Computed values

Crystal  Space group  Case  Method  Remark  Result
Ga3PAsSb  P21  Sn substituting for Sb, 1 in 8  r2SCAN+D3(BJ)  doubtful  substitutional energy 0.84 eV
HfSn3S4Se4  No. 156  neutral antisite Hf on the Sn sublattice (site 1 of 3), vs. pure elements, 36 atoms/cell  r2SCAN+D3(BJ)  -  formation energy -3.18 eV